Calculated properties

| compound | space group | case | method | remark | result |
|---|---|---|---|---|---|
| rhombohedral BaSrMgPd(11-20) surface | R3m, #160 | t_film = 9.1 Å | DFT (r2SCAN) | - | work function φ 2.73 eV |
| cubic Mg2LaAg | F-43m, #216 | neutral magnesium on the lanthanum site (MgLa), 64-atom supercell, referenced to the pure elements | hybrid DFT (HSE06) | doubtful: it includes the strain energy of another functional's geometry | formation enthalpy 1.42 eV |
| tetragonal Fe6Pt2PdNi | P4mm, #99 | - | DFT (LDA) | - | electronic density of states near the Fermi level (within about 0.4 eV) 1.091 states/eV per atom; spin polarization around the Fermi energy -43.31 %; max. atomic spin moment m_s 2.824 μ_B |
| HfTiTe4 | P-3m1 | neutral Te vacancy (site 1 of 4), 36-atom cell | r2SCAN+D3(BJ) | - | electronic density of states near the Fermi level (within about 0.4 eV) 0.464 states/eV per atom |
| monoclinic Pd4AgSn | C2/m, #12 | - | DFT (r2SCAN) | - | a 8.962 Å; b 3.887 Å; cell parameter along the c axis 5.816 Å; density 11.26 g/cm³; mean NN distance 2.795 Å; conventional unit cell angle β 108.2 deg |
| tetragonal K2TlVSe4(001) surface | I-42m, #121 | t_film = 7.6 Å | HSE12 | - | calculated min. direct gap 2.774 eV |
| rhombohedral Ti2Co3Al2 | R3m, #160 | - | PET-OMat-S (machine-learned potential) | - | volume 13.5 Å³ per atom |
| monoclinic Hf3S2Se2Te2 | C2, #5 | - | rev-vdW-DF2 | - | volume 26.4 Å³ per atom |
| wurtzite-stannite Ag2ZnGeS4(110) surface | - | t_film = 10.2 Å | hybrid DFT (HSE06) | - | surface energy γ 0.19 J m-2 |
| cubic RuSn | Pm-3m, #221 | - | DFT-PBEsol | - | calculated electronic gap between occupied and empty levels 0.000 eV |
| hexagonal ScOsGe(10-10) surface | P-62m, #189 | t_film = 18.0 Å | HSEsol | - | calculated bandgap 0.00 eV |
| Ba3Pd7In2 | - | (100) film, about 14 Å thick (on the ordered crystal's own axes), with Al for the outermost In | DFT-PBEsol | - | calculated bandgap 0.00 eV |
| rhombohedral NiGeO3(0001) surface | R-3, #148 | t_film = 4.5 Å | LDA+U+SOC | - | magnetic moment 0.40 μ_B/atom |
| Al4Se5S | Cm | - | rVV10 | - | formation energy per atom -0.87 eV atom⁻¹ |
| Zr9Mo4O3 | P63/mmc | F substituting for O, 1 in 6 | DFT-PBEsol | - | electronic density of states near the Fermi level (within about 0.4 eV) 0.700 states/eV per atom |
| triclinic Au8ZnAl2(001) surface | P-1, #2 | t_film = 19.8 Å | DFT-PBEsol | - | surface energy γ 1.10 J m-2 |
| tetragonal La2Ni2In | P4/mbm, #127 | - | DFT (r2SCAN) | - | electronic density of states near the Fermi level (within about 0.2 eV) 0.662 states/eV per atom |
| rock-salt KCl | Fm-3m | neutral K vacancy, 32-atom cell, K-rich | DFT (r2SCAN) | - | formation enthalpy 5.86 eV |
| CuMnBr6 | C2/m | neutral Br interstitial, 24-atom cell | rVV10 | doubtful | spin polarization around the Fermi energy 33.90 %; net spin magnetisation per cell 7.021 μ_B |
| trigonal Zr2Pd3NiAl2(11-20) surface | P3m1, #156 | t_film = 10.5 Å | MACE-MPA-0 (machine-learned potential) | - | surface energy γ 1.62 J m-2 |
| Y9Zn2Ga | Cmmm | - | AM05 | doubtful: it includes the strain energy of another functional's geometry | formation energy referenced to the P4/mmm phases of Y3Zn and Y3Ga -1.317 meV per atom |
| rhombohedral PbSnPo2 | R-3m, #166 | - | PET-MAD-S 1.6 (machine-learned potential) | - | formation energy per atom -0.17 eV atom⁻¹ |
| rhombohedral BaCaBiBr(10-11) surface | R-3m, #166 | t_film = 9.0 Å | DFT-PBEsol | - | surface energy γ 0.46 J m-2 |
| orthorhombic ordered ZnSn0.5Si0.5N2 | Pmn21, #31 | silicon-site bismuth (BiSi), substituted fraction x = 1/4 | DFT (LDA) | - | net spin magnetisation per cell 0.926 μ_B; max. atomic spin moment m_s 0.186 μ_B |
| L12 Ag3In | - | indium-site palladium (PdIn), substituted fraction x = 1/8 | DFT (r2SCAN) | - | a 4.169 Å; average nearest-neighbor distance at the 12-coordinate dopant site 2.909 Å; relative change in volume per atom -1.132 % |
| cubic VPt3 | Pm-3m, #221 | platinum-site silver (Ag_Pt), substituted fraction x = 1/24 | DFT (r2SCAN) | - | electronic density of states near the Fermi level (within about 0.4 eV) 0.829 states/eV per atom; spin polarization around the Fermi energy 63.67 %; net spin magnetisation per cell 11.15 μ_B; max. atomic spin moment m_s 1.811 μ_B |
| Zr2VS4Te2 | - | Bi substituting for Te (next to 2 V and 1 Zr) in a sheet, 1 in 6 | DFT (r2SCAN) | doubtful | work function φ 5.60 eV |
| hexagonal Zr3PdCu2Al3 | P-62m, #189 | copper-site zinc (ZnCu), substituted fraction x = 1/12 | DFT-PBEsol | - | ΔE_sub -0.19 eV |
| tetragonal KRh2P2 | I4/mmm, #139 | - | DFT (LDA) | - | electronic density of states near the Fermi level (within about 0.2 eV) 0.319 states/eV per atom |
| tetragonal Y3Au2Zn(110) surface | P4/mmm, #123 | t_film = 12.6 Å | DFT-PBEsol | - | work function φ 3.44 eV |
| orthorhombic Fe5Sn3 | Cmmm, #65 | - | DFT-PBEsol | - | magnetic moment 1.17 μ_B/atom |
| tetragonal HfPdZn4 | P4/mmm, #123 | neutral palladium on the zinc site (PdZn) (13-fold site), 24-atom supercell, referenced to the pure elements | r2SCAN+SOC | - | formation enthalpy -0.92 eV |